DFT results

- Sr₂CuO₂Br₂ in I4/mmm, on the r2SCAN+U+rVV10 structure: r2SCAN+U+rVV10 with independent particles and G0W0's gap, at 589 nm real part of the refractive index 2.21, Δn 0.338
- rock-salt RbCl in Fm-3m, on the r2SCAN+rVV10 structure: r²SCAN (remark: of the electrons alone, at long wavelengths) real part of the refractive index 1.51, Δn 0.000; vs observed: refractive index 1.494 (NaCl type, at 589 nm, 291 K)
- alpha-tin(II) selenide: BLYP (remark: it relaxed far from the starting structure; of the electrons alone, at long wavelengths) real part of the refractive index 2.92, Δn 0.735; vs observed: refractive index 3.595 (long-wavelength limit, n infinity)
- La₂MgTiO₆ (lanthanum magnesium titanate) in P2₁/c: PBE+D3 (remark: of the electrons alone, at long wavelengths) real part of the refractive index 2.28, Δn 0.0339
- monazite neodymium orthophosphate: r2SCAN+D3 (remark: of the electrons alone, at long wavelengths) real part of the refractive index 1.82, Δn 0.0683; vs observed: refractive index 1.795 (monazite, at 589 nm, middle principal value, natural mineral)
- BaTi4O9 in Pmmn: r2SCAN+D3 (remark: of the electrons alone, at long wavelengths) real part of the refractive index 2.28, Δn 0.0747; vs observed: refractive index 2.41 (orthorhombic, at 589 nm, middle principal value)
- cubic BaF2 in Fm-3m: PBE0 (remark: of the electrons alone, at long wavelengths) real part of the refractive index 1.48, Δn 0.000; vs observed: refractive index 1.5 (at 2500 nm)
- columbite magnesium metaniobate: r2SCANh (remark: of the electrons alone, at long wavelengths) real part of the refractive index 2.09, Δn 0.181